DFT results

Calculations on an O atom (bonded to 1 In and 2 Ga; 3.48 Å from the defect) (the lower in shift of 2 such) at an O vacancy (charge 0; the missing O was bonded to 3 Ga; nearest metals Ga at 1.6 Å, Ga at 2.0 Å, Ga at 2.1 Å, In at 3.3 Å and Ga at 3.4 Å) in amorphous In-Ga-O with In:Ga = 1:2 with DFT (r2SCAN) (remark: not checked against measurements; a learned potential made the glass; includes a lasting rearrangement of the glass; with the core hole its sign may differ) yield an initial-state O 1s core-level binding energy shift relative to the O average in the defect-free film of -0.76 eV and an O 1s BE shift (initial state only, same atom, defective minus pristine) of -0.14 eV.